According to HSE06+SOC, the AlSb/Hg₀.₁₈₇₅Cd₀.₈₁₂₅Se interface, strained to GaSb (110) (remark: this method failed a lab check: barrier for electrons) has an electron barrier from the first layer into the second of -1.374 eV.
At the r²SCAN+rVV10 level, NiAl (110)/Al-terminated Ti₂AlN (0001) (211 MAX structure) shows a work of separation of 3.00 J/m², a work of adhesion (at most twice the metal's surface energy) of 3.00 J/m², a contact angle of 60 degrees and a spacing of 2.03 Å.
According to r²SCAN+rVV10, P4/nmm BiOBr(001) on C2/c Y2MoO6(100) has a work of separation of 0.36 J/m², a shortest distance across of 2.86 Å and an interface dipole of -0.42 eV.
At the dielectric-dependent PBE0 level, Zr₀.₇La₀.₃O₁.₁₃N₀.₄₈ on top of 4H-SiC (remark: a learned potential made the glass) shows a calculated insulator gap of 3.879 eV.
According to r²SCAN+rVV10 with HSE06 band edges, a monoclinic NbSb₂ (201̄) contact to trigonal CaMg₂N₂ (0001) (remark: this method failed a lab check: a barrier's change between two metals on one substrate) has an electron barrier of 2.82 eV and a hole barrier of 0.48 eV.
At the DFT-r2SCAN level, Ti3Cu4 on ZnSe(001) shows an interface energy of -0.23 J/m².
At the r²SCAN+rVV10 level, Hf (0001)/Ti₂N (110) (anti-rutile structure) shows a work of separation of 3.57 J/m², a work of adhesion (at most twice the metal's surface energy) of 3.57 J/m², a contact angle of 50 degrees and a spacing of 1.75 Å.
According to r²SCAN with HSE06 band edges, the Ir₃Y/ZrO₂ interface (remark: a learned potential made the glass; doubtful) has a hole barrier of 3.816 eV.